Computed values

[SevenNet-0 (machine-learned potential)] HfSnSiGeO8 [Imm2]: volume = 11 Å³ per atom